Simulation summary

PBEsol gives the (101) surface of Ti3Sb [I4/mcm] (7.0 Å film) a surface energy per unit area of 1.70 J/m2.
PBEsol predicts that a Cu2ZnCl4(101) slab [No. 121] (4.7 Å thick film) has a surface energy per unit area of 0.11 J/m2.
r²SCAN gives a Pb4SnS4Se(010) slab [No. 44] (11.8 Å thick film) a surface energy per unit area of 0.12 J/m2.
PBEsol predicts that a Na2CrO4(100) slab [No. 121] (5.5 Å thick film) has a surface energy per unit area of 0.23 J/m2.
rVV10 gives a Rb2CdSnCl6(10-10) slab [No. 148] (8.7 Å thick film) a surface energy per unit area of 0.24 J/m2.
HISS predicts that the (010) surface of Ba2In2Bi2P [C2/m] (10.8 Å film) (remark: doubtful: it includes the strain energy of another functional's geometry) has a surface energy per unit area of 0.57 J/m2.
PET-OMat-S (machine-learned potential) predicts that a TaNi2P2(10-11) slab [No. 164] (13.8 Å thick film) has a surface energy per unit area of 0.80 J/m2.
PET-MAD-S 1.6 (machine-learned potential) gives the (110) surface of BaMg3 [Fm-3m] (11.0 Å film) a surface energy per unit area of 0.41 J/m2.
PET-OMat-S (machine-learned potential) gives a Zr6AlAs2(10-10) slab [No. 189] (12.7 Å thick film) a surface energy per unit area of 1.37 J/m2.
rev-vdW-DF2 gives a CaLaNiCu(010) slab [No. 38] (7.9 Å thick film) (remark: doubtful: it includes the strain energy of another functional's geometry) a surface energy per unit area of 1.04 J/m2.
SG4 gives a Ca3Zn2Ge4(110) slab [No. 12] (11.7 Å thick film) (remark: doubtful: it includes the strain energy of another functional's geometry) a surface energy per unit area of 0.87 J/m2.
MACE-MPA-0 (machine-learned potential) gives a BaOsCoO6(11-20) slab [No. 149] (5.1 Å thick film) a surface energy per unit area of 0.49 J/m2.
PBEsol predicts that the (110) surface of β-PtO2 [Pnnm] (15.9 Å film) has a surface energy per unit area of 1.29 J/m2.
PBEsol gives the (110) surface of Sr3CaS4 [P4/mmm] (14.7 Å film) a surface energy per unit area of 0.43 J/m2.
MACE-MPA-0 (machine-learned potential) predicts that the (100) surface of UCoP2 [P4/nmm] (3.6 Å film) has a surface energy per unit area of 1.37 J/m2.
r2SCAN+SOC gives a Ba2Mg2ScBi4(001) slab [No. 12] (21.6 Å thick film) (remark: doubtful: it includes the strain energy of another functional's geometry) a surface energy per unit area of 0.45 J/m2.
HISS gives a TlCrOsO6(11-20) slab [No. 149] (5.1 Å thick film) (remark: doubtful: it includes the strain energy of another functional's geometry) a surface energy per unit area of -0.28 J/m2.
r2SCAN+SOC gives a SrPtZn(100) slab [No. 129] (4.3 Å thick film) a surface energy per unit area of 0.82 J/m2.
HSE06 predicts that a ScFeSi(100) slab [No. 139] (7.7 Å thick film) (remark: doubtful: it includes the strain energy of another functional's geometry) has a surface energy per unit area of 1.50 J/m2.
optB88-vdW predicts that a TaPd2(001) slab [No. 139] (16.7 Å thick film) has a surface energy per unit area of 2.17 J/m2.
PET-OMAD-S+D3(BJ) (machine-learned potential) predicts that a Ba2GeBi2(010) slab [No. 12] (9.2 Å thick film) has a surface energy per unit area of 0.76 J/m2.
r²SCAN gives an AuGa(110) slab [No. 62] (7.8 Å thick film) a surface energy per unit area of 0.84 J/m2.
SOGGA predicts that the (100) surface of Ga5PAs2Sb2 [I-4m2] (6.2 Å film) (remark: doubtful: it includes the strain energy of another functional's geometry) has a surface energy per unit area of 0.69 J/m2.
r²SCAN gives the (100) surface of Sc3NiC4 [Immm] (8.5 Å film) a surface energy per unit area of 2.29 J/m2.
MACE-MPA-0 (machine-learned potential) predicts that a Hf6CuTe2(10-10) slab [No. 189] (19.5 Å thick film) has a surface energy per unit area of 0.99 J/m2.
HSEsol predicts that the (11-20) surface of CsCrTe2 [R-3m] (6.2 Å film) (remark: doubtful: it includes the strain energy of another functional's geometry) has a surface energy per unit area of 0.37 J/m2.
LDA gives an Ir2NiO6(001) slab [No. 136] (4.6 Å thick film) (remark: doubtful: it includes the strain energy of another functional's geometry) a surface energy per unit area of 3.40 J/m2.
r²SCAN predicts that the (100) surface of RbCaCl3 [I4/mcm] (7.4 Å film) has a surface energy per unit area of 0.28 J/m2.
HSE12 gives an ordered In0.6Ga0.4Te(001) slab [No. 139] (15.0 Å thick film) (remark: doubtful: it includes the strain energy of another functional's geometry) a surface energy per unit area of 0.24 J/m2.
HSE06 predicts that a Co2Al3(10-11) slab [No. 166] (4.7 Å thick film) (remark: doubtful: it includes the strain energy of another functional's geometry) has a surface energy per unit area of 1.31 J/m2.
r²SCAN gives a Zr2Ti3RuN6(010) slab [No. 12] (13.8 Å thick film) a surface energy per unit area of 2.55 J/m2.
PET-MAD-S 1.6 (machine-learned potential) gives an Ag4Sn(110) slab [No. 87] (9.2 Å thick film) a surface energy per unit area of 0.99 J/m2.